- TlNaBi2Ti4O12 in Amm2: r2SCAN volume 13 Å³ per atom
- Fe6O in P-31m: vdW-DF-cx volume 11 Å³ per atom
- V3Mn2ReCo3Pt3 in P-1: PBEsol (remark: doubtful) volume 12 Å³ per atom
- Sr₂MgO₂I₂ in C2/m, +2% biaxial strain in the (001) plane: PET-OMat-S (machine-learned potential) volume 26 Å³ per atom